First-principles data

gas-phase reaction [La(SiMe3)3]2 → 2 La(SiMe3)3 / ωB97M-V//PBE0-D3(BJ) (remark: not checked against measurements) / 298 K dissociation enthalpy: 338.9 kJ mol⁻¹ / reaction Gibbs free energy at 298 K and 1 bar: 258 kJ mol⁻¹ / reaction Gibbs free energy at 500 K and 1 bar: 203 kJ mol⁻¹ / reaction Gibbs free energy at 700 K and 1 bar: 150 kJ mol⁻¹
isolated neutral W–Tl atom pair, lowest-lying electronic state obtained / scalar-relativistic r2SCAN / energy of the next electron configuration found above the lowest at 1.1 Å separation: 0.22 eV / energy of the next electron configuration found above the lowest at 1.2 Å separation: 0.20 eV / energy of the next electron configuration found above the lowest at 1.3 Å separation: 0.02 eV / energy of the next electron configuration found above the lowest at 1.4 Å separation: 0.01 eV / energy of the next electron configuration found above the lowest at 1.5 Å separation: 0.43 eV / energy of the next electron configuration found above the lowest at 1.6 Å separation: 0.55 eV
Ni(ads) on the CsCl-type NiAl(100) surface (Al termination), unreconstructed surface, lowest-energy termination / PBEsol (remark: the same calculation in r2SCAN missed its lab check on pure metals' adatoms; this ideal face wouldn't be stable in equilibrium) / barrier height for migration: 0.92 eV / Q (E_f + E_m) for the stoichiometric crystal at 300 °C: 1.28 eV
the aqueous equilibrium [PtCl2(OH)4]²⁻ + Cl⁻ + H⁺ ⇌ [PtCl3(OH)3]²⁻ + H2O / DLPNO-CCSD(T)/CBS//B3LYP-D4 plus ωB97M-V/SMD solvation with no outer waters and a literature proton hydration energy (remark: not checked against measurements, and ωB97M-V/SMD's mean absolute error on binding constants is 8.1 log units) / log K_eq at 25 °C: 16.0
a bilayer of α-In2Se3 (fourfold side down) on α-In2Se3 (fourfold side up) in AcBbA AbBcA stacking, at -2% biaxial strain, sites lettered from the bottom, anions in capitals / r2SCAN+rVV10 (remark: not checked against measurements; a layer's own planes slip at some shifts, so it may keep its form only by symmetry) / ΔE relative to AcBbA BcCaB stacking: 82.18 meV per unit cell / interlayer separation measured between the facing planes of atoms: 3.887 Å
HfF4(100) + 1 HfF4 unit, ligand transfer F* + Si(CH3)4 → CH3* + SiF(CH3)3, which hands CH3 to the added Hf atom (originally bonded to 6 F), 1.52 nm² surface cell / RPBE//r2SCAN+rVV10 (remark: not checked against measurements) / E_ads before reaction (negative = bound): 0.29 eV / reaction energy from the separated reactants to the separated products: 0.83 eV / reaction energy to the adsorbed products, referenced to the separated reactants, excluding desorption: 0.67 eV / E_des of the gaseous product: 0.16 eV
individual Cu adatom on a one-atom-thick Ir overlayer lattice-matched to its Cu(111) substrate / transition-state theory on RPBE (remark: not checked against measurements; probably depends on the cell's size; the added element's arrangement is assumed; the prefactor is assumed, and may be tenfold off; only a scale, as the barrier is under 3 kT) / single-path hopping rate in the most favourable direction at 250 °C: 9.5e+11 s⁻¹ / single-path hopping rate in the most favourable direction at 400 °C: 2.1e+12 s⁻¹
Al_3 on θ-TaN(0001) terminated by 1 ML NH at the next N sites, most stable configuration found, no reaction with the surface / r2SCAN+rVV10 (remark: this method missed its lab check; the program warned about an electronic state; the slab's magnetism may be an artefact; an idealized termination) / average adatom–adatom binding energy per atom of the cluster, isolated-adatom reference (positive = attractive): -0.61 eV / energy to remove one atom from the cluster as an isolated adatom: -1.13 eV / energy per atom relative to the bulk metal: 0.35 eV / average binding energy per atom of the supported cluster, free-atom reference (positive = bound): 3.39 eV
lone hafnium atom on a free-standing one-layer 1H-WS2 membrane with a top-side S vacancy dimer / RPBE on r2SCAN+rVV10 geometries (remark: not checked against measurements; from below, a trap on the path costs more to leave) / through-sheet diffusion barrier from above, starting at the landing site: 4.82 eV / crossing barrier from the lower face to the upper face, with the landed adatom as initial state: 1.34 eV
amorphous In-Ga-Zn oxide (In:Ga:Zn = 4:2:3), O atom (bonded to 2 Ga and 1 Zn at 1.80 to 1.98 Å), defect-free, quenched sample 3 / HSE06 on r2SCAN geometries (remark: such values missed their lab check; a learned potential made the glass) / oxygen-17 quadrupolar coupling C_Q: 5.59 MHz
polar orthorhombic (Pca21) ZrO2 with Ti on 6.25% of the cation sites, (001) film at +1% biaxial strain, one quasi-random Zr30Ti2O64 cell / LDA (remark: not checked against measurements) / calculated band-gap energy (counting any defect levels): 3.04 eV
low-density amorphous InGaZnO4 (5.24 g/cm³), H atom (neighbours Zn at 1.69 Å (which has 3 O), Zn at 1.81 Å (4 O); nearest O at 2.65 and 2.85 Å) at interstitial H (charge -1; as H on metal; nearest metals Zn at 1.7 Å, Zn at 1.8 Å, In at 3.1 Å, In at 3.4 Å and Zn at 3.7 Å) / LAK on r2SCAN geometries (remark: such values missed their lab check, which had only other elements; a learned potential made the glass; the structure isn't a minimum in HSE06; usually not the lowest form at this charge; includes a lasting rearrangement of the glass) / nuclear quadrupole coupling constant C_Q of ²H: 0.066 MHz / quadrupolar asymmetry: 0.10